When VCa$_{5}$O$_{6}$ (space group C2/m, no. 12) is calculated with MACE-MPA-0 (machine-learned potential) (remark: not the ground state; without LO-TO splitting), the highest phonon wavenumber at q = 0 (without LO–TO splitting) is 434 1/cm.
We ran PBEsol on CaCd5P4 (space group P-3m1) and found that its computed band gap is 0.00 eV.
When BaNaAs (space group P$\bar{6}$m2, no. 187) is calculated with LDA (remark: without LO-TO splitting), the highest phonon wavenumber at q = 0 (without LO–TO splitting) is 243 1/cm.
When CdSrH$_{2}$O$_{2}$F$_{2}$ (space group Pm, no. 6) (on the lattice of CaCdH2O2F2) is calculated with PBEsol, the computed E$_{g}$^dir is 3.327 eV.
When BaTa2As2O11 (space group R-3m) (+2.4% biaxial strain in the (11-20) plane) is calculated with GW (G0W0 from HSE06), the computed band gap is 5.09 eV.
When Co2P2SeS (space group P21) is calculated with PET-OMat-S (machine-learned potential), the aggregate shear-wave velocity V$_{S}$ is 4.295 km/s and the Θ$_{D}$ (elastic) is 586.9 K.
When ordered Sn$_{0.375}$Si$_{0.375}$Ge$_{0.25}$ (space group Cm, no. 8) is calculated with PBEsol, the heat of formation is 0.13 eV atom⁻¹.
We ran r²SCAN on TaV3C4 (space group Pm-3m) and found that its heat of formation is -0.58 eV atom⁻¹.
We ran PBEsol on zinc-blende ZnS (space group F-43m) (-2% uniaxial strain along [001]) and found that its total energy per atom referenced to zero strain is 1.452 meV per atom and its stress along the uniaxial loading direction (positive for tension) is -1.111 GPa.
When VRuCoSi3 (space group R3m) (+2% biaxial strain in the (0001) plane) is calculated with PBEsol, the lowest optical phonon frequency at Γ (imaginary shown as negative) is 110.3 1/cm.
When ordered Ba$_{0.5}$Ca$_{0.5}$ (space group P6$_{3}$/mmc, no. 194) is calculated with PBEsol, the heat of formation is 0.04 eV atom⁻¹.
When MgMo2Rh3 (space group P4/mmm) is calculated with SevenNet-l3i5 (machine-learned potential) (remark: without LO-TO splitting), the highest phonon wavenumber at q = 0 (without LO–TO splitting) is 241 1/cm.
We ran PBEsol on Hg6SSe4Te (space group P3m1) (remark: metallic, and in good metals electrons carry most of the heat; the lattice part leaves out scattering by electrons, so may be too high) and found that its lowest optical phonon frequency at Γ (imaginary shown as negative) is 15.01 1/cm, its directionally averaged lattice thermal conductivity κ$_{L}$ at 300 K is 0.515 W/(m K), its lattice thermal conductivity κ$_{⊥}$ (normal to c) at 300 K is 0.499 W/(m K) and its average κ$_{L}$ at 300 K (isotopically pure) is 0.516 W/(m K).
When Pb$_{2}$O$_{3}$ (space group P2$_{1}$/c, no. 14) is calculated with PBEsol, the computed band gap is 1.11 eV.
When KScSe2 (space group R-3m) is calculated with HSE06, the computed band gap is 2.35 eV.
When HfVInN (space group P-3m1) is calculated with PBEsol, the intrinsic resistivity at 300 K is 48.6 μΩ·cm.